PBEsol on HSE06 geometries run on rutile titania, Cu_Ti, charge -1, spin 1, about D2h symmetry, nucleus: Cu with 6 O at 1.99 Å, part of the defect and with the most spin (remark: transition-metal guests' couplings missed their lab check; much of the isotropic part may be the PAW potential's error; the orbital term is left out, and may be large) finished: isotropic hyperfine coupling constant a_iso for ⁶³Cu = -164 MHz
PBEsol on HSE06 geometries run on α-quartz silicon dioxide, C_Si-Cu_i pair, charge +2, spin 1/2, about C1 symmetry, nucleus: Cu with 3 O at 1.80 to 2.14 Å and 1 Si at 2.61 Å, part of the defect and with the most spin (remark: transition-metal guests' couplings missed their lab check; much of the isotropic part may be the PAW potential's error; the orbital term is left out, and may be large) finished: isotropic hyperfine coupling constant a_iso for ⁶³Cu = 683 MHz